C_Si substitutional defect at the (111) twin boundary in MnP-type NiSi, 1 solute atom per 1.14 nm²
functional: RPBE
remark: not checked against measurements
E_seg,min (from a substitutional site in bulk NiSi, negative if bound): -1.06 eV